With rev-vdW-DF2, we obtain for the band of the symmetric Si-C stretch of CH3 bonded to Si (one mode per cell) at the reacting site after the step N-H* + SiMe3(NMe2) → N-SiMe3* + HNMe2 on (10-10) face of GaN whose topmost Ga atoms each carry one NH2 and whose topmost N atoms each carry one H (1.0 nm² cell) (remark: the product may have lower forms) an average length of the bonds undergoing the stretching vibration of 1.888 Å. Calculations on bond scission SiHCl3* → SiHCl2* + Cl* on the δ-Ni2Si(100) slab (b < a < c) terminated in Ni and precovered with 22.9 Ni per nm² (1.05 nm² cell) with optB88-vdW//rev-vdW-DF2 (remark: the same calculation in rev-vdW-DF2 missed its lab check on clean surfaces' barriers; the saddle is mainly another motion than the bond's breaking; it binds differently on the clean surface) yield a transition-state destabilization relative to the clean surface, both energies referenced to the gas (positive = less stable) of 0.41 eV. With rev-vdW-DF2, we obtain for the band of the antisymmetric N-H stretch of NH2 bonded to Mo and N (one mode per cell) at the reacting site after the step N2H4 → NHNH2* + H* (N2H4 dissociates at a bond to H) on pristine Mo(110) (1.1 nm² cell) (remark: such values missed their lab check in r2SCAN+rVV10; the product may have lower forms) a ν̃_harm of 3324 1/cm. Calculations on one impact of a neutral 50 eV Ar atom on reconstructed β-Si3N4(0001) without any termination (incident along the normal, on a line that passes 0.67 Å from N 0.5 Å below the top and 1.64 Å from Si 0.9 Å below the top, slab at 0 K, depths below the host's highest atom, negative above it) with r2SCAN molecular dynamics (remark: one trajectory, not a mean) yield an increase in potential energy at t = 0.8 fs of 0.00 eV, an increase in potential energy at t = 5 fs of 0.23 eV, an increase in potential energy at t = 9.2 fs of 2.13 eV, an increase in potential energy at t = 13.6 fs of 9.83 eV, an increase in potential energy at t = 18.7 fs of 16.66 eV and an increase in potential energy at t = 24.7 fs of 18.50 eV.